First-principles data

* Sc6AlN7 (space group R-3): LDA (remark: doubtful: the gap is so narrow that the bands may be crossed or inverted) calculated smallest direct gap 1.115 eV
* rhombohedral Al7 As5 Bi3 In1 (space group R3m): PBEsol (remark: without LO-TO splitting) highest zone-center phonon 351 cm⁻¹
* Hf2Pt3Al (space group R-3m): r2SCAN density of states within about 0.2 eV of the Fermi level 0.800 states/eV per atom, Drude plasma energy (mean over directions) 3.215 eV, Drude plasma energy (in the basal plane) 3.044 eV, Drude plasma energy (along c) 3.532 eV, resistivity times mean free path, ρλ (mean over directions) 15.83 10⁻¹⁶ Ω m², resistivity times mean free path, ρλ (in the basal plane) 17.27 10⁻¹⁶ Ω m²
* In2Se2S (space group Cm): rev-vdW-DF2 hole mass (harmonic mean over directions) 0.736 m_e
* Sn2Zn4SeTe5 (space group P3m1): PBEsol shear modulus (Hill average) 21.85 GPa, Young's modulus (Hill average) 58.19 GPa, elastic constant C11 82.33 GPa, elastic constant C12 46.72 GPa, elastic constant C13 41.39 GPa, elastic constant C33 94.41 GPa
* HfTiN2O (space group I4mm), +1.6% biaxial strain in the (110) plane: r2SCAN calculated smallest direct gap 1.623 eV
* AgInSnTe4 (space group I-4): PET-OMat-S (machine-learned potential) (remark: without LO-TO splitting) highest zone-center phonon 176 cm⁻¹
* rhombohedral Ga1 S1 Sb1 Se2 (space group R3m): PET-OMat-S+D3(BJ) (machine-learned potential) lowest optical phonon at the zone centre (negative if imaginary) 27.70 cm⁻¹
* tetragonal Ba3 Se5 V1 (space group I4/mcm): MACE-MPA-0+D3(BJ) (machine-learned potential) bulk modulus 39 GPa
* monoclinic Al1 As2 Ga1 In1 P1 (space group Cm): HSE06 (remark: doubtful: it includes the strain energy of another functional's geometry) energy of mixing from Ga2AlPAs2 and In2AlPAs2 in the Cm structure 2.520 meV/atom
* tetragonal Cd1 Se1 (space group P4$_{2}$/mnm), +3.6% shear strain between [110] and [001]: r2SCAN lowest optical phonon at the zone centre (negative if imaginary) 11.47 cm⁻¹
* rhombohedral ordered Sc$_{0.625}$Ga$_{0.375}$N (space group R-3m): PBEsol (remark: without LO-TO splitting) highest zone-center phonon 671 cm⁻¹
* NiAuPb2 (space group P-3m1): PET-MAD-S 1.6 (machine-learned potential) lowest optical phonon at the zone centre (negative if imaginary) 69.25 cm⁻¹
* orthorhombic ordered Ga$_{0.75}$Al$_{0.25}$P$_{0.5}$Sb$_{0.5}$ (space group Cmm2), +3% uniaxial strain along [001]: B3LYP (remark: without LO-TO splitting) highest zone-center phonon 364 cm⁻¹
* trigonal S3 Se1 Sn1 V1 (space group P3m1), on the lattice of VPtS3Se: LDA magnetic moment 0.1 μB per atom
* cubic F6 Ge1 Mg1 (space group Fm-3m): r2SCAN volume 13 Å³ per atom
* tetragonal N4 Ta3 V3 (space group P4mm): r2SCAN density 11.46 g/cm³, mean distance to the nearest neighbour 2.094 Å, lattice constant a 3.009 Å, lattice constant c 12.03 Å, mean distance from the V site to its first shell of neighbours 2.118 Å
* TaTiCo6 (space group P4/mmm): MACE-MPA-0 (machine-learned potential) bulk modulus 211 GPa
* hexagonal Mo3 N4 V1 (space group P-6m2), +1.2% shear strain between [0001] and [1-100]: PBEsol electron-phonon coupling constant λ 0.655, electrons' mean free path at 300 K 4.906 nm
* rhombohedral Hg1 Pb1 S4 Zn2 (space group R3m): r2SCAN+rVV10 formation energy -0.6 eV per atom
* monoclinic In1 Sb3 Se1 Te5 (space group Pm): r2SCAN+D3(BJ) formation energy -0.2 eV per atom
* CuAu-I-type PtMn, +0.75% biaxial strain in the (110) plane: optB88-vdW density of states within about 0.4 eV of the Fermi level 0.583 states/eV per atom, largest spin moment on one atom 3.555 μB, energy relative to the unstrained cell 1.314 meV/atom, mean in-plane stress, positive in tension 1.930 GPa; vs experiment: unstrained PtMn (tetragonal, P4/mmm): ordered moment = 4.3 μB (for Mn, 290 K)
* tetragonal In1 N2 Y1 (space group I4$_{1}$/amd), on the lattice of ScInN2: LDA calculated smallest direct gap 2.225 eV
* hexagonal Al3 Cu2 La1 (space group P6/mmm): HSE06 lowest optical phonon at the zone centre (negative if imaginary) 114.1 cm⁻¹
* tetragonal Cd1 Hg4 La1 (space group P4/mmm), on the lattice of Mg4LaCd: PET-OMAD-S (machine-learned potential) (remark: without LO-TO splitting) highest zone-center phonon 104 cm⁻¹
* orthorhombic Au6 Ga1 Hf3 Zn2 (space group Immm): HSE06 formation energy -0.5 eV per atom
* monoclinic ordered Hf$_{0.5}$Zr$_{0.5}$S$_{2}$ (space group P2/m): r2SCAN+D3(BJ) mean distance from Hf to its 6 nearest neighbours 2.542 Å, mean distance from Zr to its 6 nearest neighbours 2.562 Å
* trigonal Al1 Ga1 N1 P1 (space group P3m1), at 4.5 GPa: LDA volume 15 Å³ per atom
* orthorhombic ordered Zn$_{0.25}$Mg$_{0.75}$Se$_{0.25}$S$_{0.75}$ (space group Pmm2): PET-MAD-S 1.6 (machine-learned potential) formation energy -1.5 eV per atom
* BaSrAl4S4Se4 (space group C222), at 4 GPa: HSE06 calculated smallest direct gap 4.360 eV
* trigonal Cd1 Hg1 Mg4 S6 (space group P3m1): r2SCAN electron effective mass 0.26 electron masses
* tetragonal Al2 Sr1 Te4 (space group P4/nbm), -1% biaxial strain in the (110) plane: LDA volume 30 Å³ per atom